First-principles data

- TaMnP in #129, constrained to the VMnP lattice: AM05 magnetization M 0.3 Bohr magnetons per atom
- chromium nitride in #139, at a pressure of 5 GPa: DFT-PBEsol magnetization M 0.0 Bohr magnetons per atom